orthorhombic CdK2CsF5 (space group Immm) by SCAN (remark: doubtful: it includes the strain energy of another functional's geometry) -> formation enthalpy -2.81 eV/atom
trigonal Al10Ga2SiAs5Sb6 (space group P3m1), middle pair by GGA-PBEsol (remark: doubtful: the reference from which the result counts may be unsound) -> binding energy Eb of the defect pair (negative for attraction) -0.008 eV